According to r²SCAN on HSE06 geometries, interstitial H next to interstitial H in rutile TiO2 in P42/mnm (charge 0, spin 1, about C1 symmetry, nucleus: H with 1 O at 0.98 Å, part of the defect, 3.69 Å from the atom with the most spin) has a ¹H isotropic hyperfine coupling constant of 0.01 MHz, a T(¹H) (A∥ = A_iso + 2T) of 0.44 MHz and a ∫(ρ↑ − ρ↓) dV over the atom's Voronoi cell of 0.000 electrons.
According to r²SCAN on HSE06 geometries, a substitutional silver dopant complexed with the hydrogen interstitial in diamond cubic Si in #227 (charge +1, spin 1/2, about C1 symmetry, nucleus: H with 1 Si at 1.55 Å and 1 Ag at 1.77 Å, part of the defect, 2.97 Å from the atom with the most spin) has a ¹H isotropic hyperfine coupling constant of -9.39 MHz, a T(¹H) (A∥ = A_iso + 2T) of 2.49 MHz and a ∫(ρ↑ − ρ↓) dV over the atom's Voronoi cell of 0.024 electrons.
According to PBEsol on HSE06 geometries, a substitutional nitrogen dopant complexed with the hydrogen interstitial in C in #227 (charge +1, spin 1/2, about C3v symmetry, nucleus: H with 1 N at 1.07 Å and 1 C at 1.20 Å, part of the defect, 1.2 Å from the atom with the most spin) has a ¹H isotropic hyperfine coupling constant of 19.1 MHz, a T(¹H) (A∥ = A_iso + 2T) of 62.2 MHz and a ∫(ρ↑ − ρ↓) dV over the atom's Voronoi cell of 0.126 electrons.
According to PBEsol on HSE06 geometries, As on Si's site next to interstitial H in α-quartz SiO2 in P3221 (charge +1, spin 1/2, about C1 symmetry, nucleus: H with 1 O at 0.99 Å, part of the defect, 2.73 Å from the atom with the most spin) (remark: this charge is never the stable one) has a ¹H isotropic hyperfine coupling constant of 8.73 MHz, a T(¹H) (A∥ = A_iso + 2T) of 9.29 MHz and a ∫(ρ↑ − ρ↓) dV over the atom's Voronoi cell of 0.016 electrons.
According to DD-PBE0 on HSE06 geometries, a germanium dopant on an aluminum site complexed with the hydrogen interstitial in α-Al2O3 in #167 (charge -1, spin 1/2, about C3 symmetry, nucleus: H with 1 Ge at 1.48 Å and 1 Al at 1.84 Å, part of the defect, 1.48 Å from the atom with the most spin) has a ¹H isotropic hyperfine coupling constant of 136 MHz, a T(¹H) (A∥ = A_iso + 2T) of 2.65 MHz and a ∫(ρ↑ − ρ↓) dV over the atom's Voronoi cell of 0.057 electrons.
According to DD-PBE0 on HSE06 geometries, a carbon dopant on a silicon site complexed with the hydrogen interstitial in zinc blende SiGe in #216 (an ordered alloy, charge 0, spin 1/2, about C3v symmetry, nucleus: H with 1 C at 1.11 Å, part of the defect, 2.16 Å from the atom with the most spin) has a ¹H isotropic hyperfine coupling constant of -16.0 MHz, a T(¹H) (A∥ = A_iso + 2T) of 15.3 MHz and a ∫(ρ↑ − ρ↓) dV over the atom's Voronoi cell of 0.121 electrons.
According to r²SCAN on HSE06 geometries, an aluminum vacancy defect complexed with the hydrogen interstitial in wurtzite AlN (charge +1, spin 3/2, about Cs symmetry, nucleus: H with 1 N at 1.02 Å, part of the defect, 2.61 Å from the atom with the most spin) (remark: a state with opposed spins is lower; the ground state is unsure) has a ¹H isotropic hyperfine coupling constant of 0.58 MHz, a T(¹H) (A∥ = A_iso + 2T) of 2.05 MHz and a ∫(ρ↑ − ρ↓) dV over the atom's Voronoi cell of 0.043 electrons.
At the DD-PBE0 on HSE06 geometries level, a phosphorus dopant on a silicon site complexed with the hydrogen interstitial in β-Si3N4 (charge -1, spin 1/2, about C1 symmetry, nucleus: H with 1 N at 1.02 Å, part of the defect, 2.65 Å from the atom with the most spin) (remark: this charge is never the stable one) shows a ¹H isotropic hyperfine coupling constant of -0.05 MHz, a T(¹H) (A∥ = A_iso + 2T) of 2.21 MHz and a ∫(ρ↑ − ρ↓) dV over the atom's Voronoi cell of 0.002 electrons.
According to DD-PBE0 on HSE06 geometries, a vacancy of Si next to interstitial H in 3C-SiC in F-43m (3C polytype, charge -1, spin 1, about C3v symmetry, nucleus: H with 1 C at 1.10 Å, part of the defect, 2.5 Å from the atom with the most spin) has a ¹H isotropic hyperfine coupling constant of 0.02 MHz, a T(¹H) (A∥ = A_iso + 2T) of 0.54 MHz and a ∫(ρ↑ − ρ↓) dV over the atom's Voronoi cell of 0.037 electrons.
At the DFT-HSE06 level, a phosphorus dopant on a silicon site complexed with the hydrogen interstitial in Si2N2O in #36 (charge +1, spin 1/2, about C1 symmetry, nucleus: H with 2 O at 2.40 to 2.44 Å and 2 N at 2.52 to 2.54 Å, part of the defect and with the most spin) (remark: this charge is never the stable one) shows a ¹H isotropic hyperfine coupling constant of 1421 MHz, a T(¹H) (A∥ = A_iso + 2T) of 0.78 MHz, a ∫(ρ↑ − ρ↓) dV over the atom's Voronoi cell of 0.858 electrons and a s-projected spin magnetization within the atom's PAW sphere of 0.380 electrons.
At the PBEsol on HSE06 geometries level, an oxygen vacancy defect complexed with the hydrogen interstitial in m-HfO2 (charge -2, spin 1/2, on the O site with 4 Hf at a mean 2.20 Å, about C1 symmetry, nucleus: H with 3 Hf at 1.96 to 2.49 Å and 1 O at 2.21 Å, part of the defect, 3.56 Å from the atom with the most spin) shows a ¹H isotropic hyperfine coupling constant of 0.90 MHz, a T(¹H) (A∥ = A_iso + 2T) of 1.86 MHz and a ∫(ρ↑ − ρ↓) dV over the atom's Voronoi cell of 0.014 electrons.
According to DFT-HSE06, the fluorine interstitial complexed with the hydrogen interstitial in monoclinic ZrO2 in #14 (charge +1, spin 1/2, about C1 symmetry, nucleus: H with 1 O at 0.97 Å and 1 Zr at 2.42 Å, part of the defect, 4.41 Å from the atom with the most spin) has a ¹H isotropic hyperfine coupling constant of 0.08 MHz, a T(¹H) (A∥ = A_iso + 2T) of 0.82 MHz and a ∫(ρ↑ − ρ↓) dV over the atom's Voronoi cell of 0.000 electrons.
At the DFT-HSE06 level, a vacancy of O next to interstitial H in α-quartz GeO2 in P3121 (charge 0, spin 1/2, about C1 symmetry, nucleus: H with 1 O at 0.98 Å, part of the defect, 3.39 Å from the atom with the most spin) (remark: this charge is never the stable one) shows a ¹H isotropic hyperfine coupling constant of -1.27 MHz, a T(¹H) (A∥ = A_iso + 2T) of -1.65 MHz and a ∫(ρ↑ − ρ↓) dV over the atom's Voronoi cell of 0.003 electrons.
At the DFT-HSE06 level, a nitrogen dopant on an oxygen site complexed with the hydrogen interstitial in rutile SnO2 in #136 (charge +1, spin 1/2, about Cs symmetry, nucleus: H with 1 O at 0.98 Å, part of the defect, 3.05 Å from the atom with the most spin) (remark: a lower, rearranged state exists) shows a ¹H isotropic hyperfine coupling constant of 0.65 MHz, a T(¹H) (A∥ = A_iso + 2T) of 2.49 MHz and a ∫(ρ↑ − ρ↓) dV over the atom's Voronoi cell of 0.000 electrons.
At the DFT-HSE06 level, the hydrogen interstitial complexed with the hydrogen interstitial in rock salt MgO (charge +1, spin 1/2, about D2h symmetry, nucleus: H with 1 O at 1.11 Å, 1 H at 1.27 Å and 2 Mg at 1.91 Å, part of the defect, 1.11 Å from the atom with the most spin, mean of 2 alike) (remark: this charge is never the stable one) shows a ¹H isotropic hyperfine coupling constant of 126 MHz, a T(¹H) (A∥ = A_iso + 2T) of 43.3 MHz, a ∫(ρ↑ − ρ↓) dV over the atom's Voronoi cell of 0.201 electrons, a s-projected spin magnetization within the atom's PAW sphere of 0.035 electrons and an atomic p spin population ρ_p (PAW sphere) of 0.032 electrons.
At the r²SCAN on HSE06 geometries level, a fluorine dopant on an oxygen site complexed with the hydrogen interstitial in HfZrO4 in #7 (polar orthorhombic phase, Hf and Zr in alternate (001) planes, charge -1, spin 1/2, on the O site with 1 Hf and 2 Zr at a mean 2.11 Å, about C1 symmetry, nucleus: H with 2 Zr at 2.04 to 2.16 Å, 1 Hf at 2.05 Å, 1 F at 2.10 Å and 3 O at 2.24 to 2.32 Å, part of the defect, 2.16 Å from the atom with the most spin) (remark: this charge is never the stable one) shows a ¹H isotropic hyperfine coupling constant of -18.9 MHz, a T(¹H) (A∥ = A_iso + 2T) of -4.88 MHz and a ∫(ρ↑ − ρ↓) dV over the atom's Voronoi cell of 0.066 electrons.
According to r²SCAN on HSE06 geometries, a magnesium dopant on a gallium site complexed with the hydrogen interstitial in monoclinic Ga2O3 (charge +1, spin 1/2, on the Ga site with 6 O at a mean 2.00 Å, about C1 symmetry, nucleus: H with 1 O at 0.98 Å, part of the defect, 3.62 Å from the atom with the most spin) has a ¹H isotropic hyperfine coupling constant of -0.01 MHz, a T(¹H) (A∥ = A_iso + 2T) of 1.20 MHz and a ∫(ρ↑ − ρ↓) dV over the atom's Voronoi cell of 0.000 electrons.
At the DFT-HSE06 level, a hafnium vacancy defect complexed with the hydrogen interstitial in hafnon (HfSiO4) (charge 0, spin 1/2, about C1 symmetry, nucleus: H with 1 O at 0.97 Å, part of the defect, 2.74 Å from the atom with the most spin) (remark: this charge is never the stable one) shows a ¹H isotropic hyperfine coupling constant of 0.01 MHz, a T(¹H) (A∥ = A_iso + 2T) of 3.25 MHz and a ∫(ρ↑ − ρ↓) dV over the atom's Voronoi cell of 0.000 electrons.
At the DFT-HSE06 level, a zinc vacancy defect complexed with the hydrogen interstitial in wurtzite ZnO (charge +1, spin 1, about Cs symmetry, nucleus: H with 1 O at 0.98 Å, part of the defect, 2.81 Å from the atom with the most spin) shows a ¹H isotropic hyperfine coupling constant of 0.10 MHz, a T(¹H) (A∥ = A_iso + 2T) of -1.45 MHz and a ∫(ρ↑ − ρ↓) dV over the atom's Voronoi cell of 0.001 electrons.
At the DFT-HSE06 level, a vacancy of Ga next to interstitial H in wurtzite GaN in P63mc (charge -1, spin 1/2, about C1 symmetry, nucleus: H with 1 N at 1.03 Å, part of the defect, 2.76 Å from the atom with the most spin) shows a ¹H isotropic hyperfine coupling constant of 0.41 MHz, a T(¹H) (A∥ = A_iso + 2T) of 3.74 MHz and a ∫(ρ↑ − ρ↓) dV over the atom's Voronoi cell of 0.005 electrons.
According to PBEsol on HSE06 geometries, a boron vacancy defect complexed with the hydrogen interstitial in hexagonal BN (at the measured lattice, charge -1, spin 1/2, about C2v symmetry, nucleus: H with 1 N at 1.02 Å, part of the defect, 1.87 Å from the atom with the most spin) has a ¹H isotropic hyperfine coupling constant of -0.08 MHz, a T(¹H) (A∥ = A_iso + 2T) of -7.86 MHz and a ∫(ρ↑ − ρ↓) dV over the atom's Voronoi cell of 0.031 electrons.
At the PBEsol on HSE06 geometries level, a zinc-on-gallium antisite defect complexed with the hydrogen interstitial in InGaZnO4 in #10 (Ga and Zn ordered in rows, charge +1, spin 1/2, about C1 symmetry, nucleus: H with 1 O at 0.97 Å, part of the defect, 3.55 Å from the atom with the most spin) shows a ¹H isotropic hyperfine coupling constant of -0.13 MHz, a T(¹H) (A∥ = A_iso + 2T) of 0.71 MHz and a ∫(ρ↑ − ρ↓) dV over the atom's Voronoi cell of 0.000 electrons.